Calculated properties

Calculations on Fe4NiLi3O8 (P1) with r²SCAN+U yield a net moment of 0.0 μB/atom. Calculations on LiSb2Te4 (R-3m) with optB86b-vdW yield a net moment of 0.0 μB/atom.